Computed values

Crystal; Space group; Functional; Average volume per atom [A^3/atom]
I2Br; C2; rev-vdW-DF2; 39